First-principles data

Calculations on Ti₂Ni₄Cu₃ [P3̄m1, No. 164] with r2SCAN meta-GGA yield a density of states at the Fermi level of 0.46 per eV per atom.
With r2SCAN meta-GGA, we obtain for AgGa3Al [Pmma] a color coordinate L* of 91, a CIE 1976 a* coordinate of 1, a CIELAB b* of 0.00 and a metric chroma C*ab of 1.
Calculations on SrLaAuSi₃ [Fmmm, No. 69] with r2SCAN meta-GGA yield a small-sphere absorption in water over the 400–700 nm range of 13 μm²/μm³ and a small-sphere absorption in water over the 700–1350 nm range of 6.6 μm²/μm³.
With r2SCAN meta-GGA, we obtain for YAu₄Ge₂ [Cmmm, No. 65] an interband contribution to ε2 at 3 eV of 13 and an interband contribution to ε2 at 5 eV of 6.2.